The reaction [C4H9S]* + Ru(tmm)(CO)3 → [C4H9S]Ru(tmm)(CO)2* + CO (Ru(tmm)(CO)3 = tricarbonyl(trimethylenemethane)ruthenium) at a full inhibitor layer of butanethiol (bound by BuSH + F* → C4H9S* + HF; 4.2 per nm²) on HfO$_{2}$ (amorphous, 6.7 surface F per nm²) (1.19 nm² cell, gas at 10 Pa) was studied in transition-state theory on optB88-vdW//r²SCAN+rVV10 (remark: not checked against measurements; an unconfirmed saddle; one patch of a glass that a learned potential made; the slab has a lower form; with estimated vibrations), where its log10 of the net rate per site in s⁻¹ at 150 °C, ignoring competing reactions equals -17.9, its log10 of the net rate per site in s⁻¹ at 250 °C, ignoring competing reactions equals -14.7 and its log10 of the net rate per site in s⁻¹ at 350 °C, ignoring competing reactions equals -12.5.
Within transition-state theory on rev-vdW-DF2//r²SCAN+rVV10, the reaction C4H10N* + H2 → BuNH2 + H* at a full inhibitor layer of butylamine (bound by BuNH2 → C4H10N* + ½ H2; 6.1 per nm²) on bare W(110) surface (1.48 nm² cell, gas at 10 Pa) (remark: r2SCAN+rVV10 missed its lab check on layers' densities and losses; a higher saddle may lie on the way; the loss may only thin the layer) is found to have a log10 of the net rate per site in s⁻¹ at 150 °C, ignoring competing reactions of -8.4, a log10 of the net rate per site in s⁻¹ at 250 °C, ignoring competing reactions of -4.2, a log10 of the net rate per site in s⁻¹ at 350 °C, ignoring competing reactions of -1.7 and a log10 of the net rate per site in s⁻¹ at 450 °C, ignoring competing reactions of -0.9.
The reaction WF6 → WF5* + F* at a full inhibitor layer of (dimethylamino)trimethylsilane (bound by SiMe3(NMe2) + H* → SiC3H9* + C2H7N; 2.7 per nm²) on amorphous Al$_{2}$O$_{3}$ with 7.2 OH/nm² (1.11 nm² cell, gas at 10 Pa) was studied in transition-state theory on r²SCAN+rVV10 (remark: not checked against measurements; one patch of a glass that a learned potential made; the product can fall back, so it assumes a further step that takes 1 s; the slab has a lower form; with estimated vibrations), where its log10 of the net rate per site in s⁻¹ at 250 °C, ignoring competing reactions equals -20.5, its log10 of the net rate per site in s⁻¹ at 400 °C, ignoring competing reactions equals -18.8 and its log10 of the net rate per site in s⁻¹ at 550 °C, ignoring competing reactions equals -17.8.
The reaction AlHMe2 → AlMe2* + H* (AlHMe2 = hydridodimethylaluminium) at a full inhibitor layer of butanethiol (bound by BuSH → C4H9S* + ½ H2; 6.1 per nm²), less one molecule per cell, on bare Cu(111) surface (1.48 nm² cell, gas at 10 Pa) was studied in transition-state theory on rev-vdW-DF2//r²SCAN+rVV10 (remark: not checked against measurements; assumes that the H is carried off; with estimated vibrations), where its log10 of the net rate per site in s⁻¹ at 150 °C, ignoring competing reactions equals 4.5, its log10 of the net rate per site in s⁻¹ at 250 °C, ignoring competing reactions equals 4.5 and its log10 of the net rate per site in s⁻¹ at 350 °C, ignoring competing reactions equals 4.4.
Within transition-state theory on rev-vdW-DF2//r²SCAN+rVV10, the reaction O-H* + MoO2(acac)2 → O-MoO2(acac)* + Hacac (MoO2(acac)2 = bis(acetylacetonato)dioxomolybdenum) on TiN(111), with a full layer of O in the places of the next N, and H on one O in three (1.62 nm² cell, gas at 10 Pa) (remark: this method missed its lab check on sticking probabilities; a structure isn't fully relaxed; includes a rearrangement of the surface; other bonds change too; the path was followed in a higher electronic state) is found to have a log10 of the net rate per site in s⁻¹ at 150 °C, ignoring competing reactions of -5.4, a log10 of the net rate per site in s⁻¹ at 250 °C, ignoring competing reactions of -5.1, a log10 of the net rate per site in s⁻¹ at 350 °C, ignoring competing reactions of -4.8 and a log10 of the net rate per site in s⁻¹ at 450 °C, ignoring competing reactions of -4.7.
The reaction Si(OH)(OtBu)3 → Si(OH)(OtBu)2* + OtBu* (Si(OH)(OtBu)3 = tris(tert-butoxy)(hydroxy)silane) at a full inhibitor layer of butanethiol (bound by BuSH → C4H9S* + ½ H2; 5.9 per nm²) on bare Mo(110) surface (1.54 nm² cell, gas at 10 Pa) was studied in transition-state theory on optB88-vdW//r²SCAN+rVV10 (remark: not checked against measurements; a structure isn't fully relaxed; a surface atom is drawn up, over an unknown barrier; from a constrained structure, not a true saddle; the final products' energy is unknown; with estimated vibrations), where its log10 of the net rate per site in s⁻¹ at 150 °C, ignoring competing reactions equals -115.1, its log10 of the net rate per site in s⁻¹ at 250 °C, ignoring competing reactions equals -93.9 and its log10 of the net rate per site in s⁻¹ at 350 °C, ignoring competing reactions equals -79.5.
Within transition-state theory on HSE06-D3(BJ)//r²SCAN+rVV10, the reaction O-H* + Al(iBu)3 → O-Al(iBu)2* + isobutane (Al(iBu)3 = triisobutylaluminium) at a full inhibitor layer of (dimethylamino)trimethylsilane (bound by SiMe3(NMe2) + H* → SiC3H9* + C2H7N; 2.8 per nm²), less one molecule per cell, on amorphous SiO$_{2}$ with 4.1 OH/nm² (1.45 nm² cell, gas at 10 Pa) (remark: not checked against measurements; one patch of a glass that a learned potential made; the slab has a lower form; with estimated vibrations) is found to have a log10 of the net rate per site in s⁻¹ at 150 °C, ignoring competing reactions of 0.7, a log10 of the net rate per site in s⁻¹ at 250 °C, ignoring competing reactions of -0.2 and a log10 of the net rate per site in s⁻¹ at 350 °C, ignoring competing reactions of -0.8.
Within transition-state theory on optB88-vdW//r²SCAN+rVV10, the reaction Hf(NEtMe)4 → C12H31HfN4* + H* (by C-H scission; Hf(NEtMe)4 = tetrakis(ethylmethylamido)hafnium) on H-terminated Ru(0001) with one H atom in every fcc hollow (1.01 nm² cell, gas at 10 Pa) (remark: r2SCAN+rVV10 missed its lab check on sticking probabilities; another reaction may be faster; assumes that the H is carried off; crowded by its periodic images) is found to have a log10 of the net rate per site in s⁻¹ at 150 °C, ignoring competing reactions of -1.0, a log10 of the net rate per site in s⁻¹ at 250 °C, ignoring competing reactions of -0.8, a log10 of the net rate per site in s⁻¹ at 350 °C, ignoring competing reactions of -1.2 and a log10 of the net rate per site in s⁻¹ at 450 °C, ignoring competing reactions of -1.4.
The reaction O-H* + Ru(EtCp)2 → O-Ru(EtCp)* + EtCpH (Ru(EtCp)2 = bis(ethylcyclopentadienyl)ruthenium) at a full inhibitor layer of aniline (bound by aniline + OH* → C6H6N* + H2O; 2.7 per nm²) on amorphous MoO3 with 4.1 OH per nm² (a model of molybdenum's native oxide) (1.46 nm² cell, gas at 10 Pa) was studied in transition-state theory on r²SCAN+rVV10 (remark: not checked against measurements; a higher saddle may lie on the way; a surface atom is drawn up, over an unknown barrier; no saddle was found; one patch of a glass that a learned potential made; the products lie above the transition state; with estimated vibrations), where its log10 of the net rate per site in s⁻¹ at 150 °C, ignoring competing reactions equals -16.0, its log10 of the net rate per site in s⁻¹ at 250 °C, ignoring competing reactions equals -12.1 and its log10 of the net rate per site in s⁻¹ at 350 °C, ignoring competing reactions equals -9.4.
Within transition-state theory on optB88-vdW//r²SCAN+rVV10, the reaction Ru(acac)2(CO)2 → Ru(acac)(CO)2* + acac* (opening one of the surface's Si-Si bonds; Ru(acac)2(CO)2 = bis(acetylacetonato)dicarbonylruthenium) on dimerized Si(100)-(2×1) surface saturated with one H atom per dimer atom (2.36 nm² cell, gas at 10 Pa) (remark: r2SCAN+rVV10 missed its lab check on sticking probabilities; a higher saddle may lie on the way; a lower path may exist; other bonds change too; the product can fall back, so it assumes a further step that takes 1 s; the saddle may be that of another motion; with estimated vibrations) is found to have a log10 of the net rate per site in s⁻¹ at 150 °C, ignoring competing reactions of -15.9, a log10 of the net rate per site in s⁻¹ at 250 °C, ignoring competing reactions of -15.7, a log10 of the net rate per site in s⁻¹ at 350 °C, ignoring competing reactions of -15.6 and a log10 of the net rate per site in s⁻¹ at 450 °C, ignoring competing reactions of -15.5.